DFT results

Cs4BeAs2 [R-3m], on the lattice of Cs4BeP2
functional: DFT (r2SCAN)
lowest optical phonon at the zone centre (negative if imaginary): 30.53 cm⁻¹
mean electronic relative permittivity: 4.689
long-wavelength refractive index (mean over directions): 2.165

HfN$_4$Ta$_2$V [P4mm]
functional: PBEsol+DMFT
largest lasting moment of a d shell in the paramagnet: 1.021 μB
largest instantaneous moment of a d shell: 1.964 μB
mass enhancement of the quasiparticles: 1.881

H$_6$NaOsSc [F$\bar{4}$3m]
functional: hybrid DFT (HSE06)
theoretical smallest direct gap: 4.095 eV
hole mass (harmonic mean over directions): 4.463 m_e
shear modulus (Hill average): 53.67 GPa
Young's modulus (Hill average): 132.1 GPa
elastic constant C11: 159.8 GPa
elastic constant C12: 42.45 GPa

Al$_2$Co$_3$In [P4/mmm]
functional: DFT (r2SCAN)
density: 7.698 g/cm³
mean distance to the nearest neighbour: 2.486 Å
lattice constant a: 2.864 Å
lattice constant c: 9.087 Å
mean distance from the In site to its 8 nearest neighbours: 2.692 Å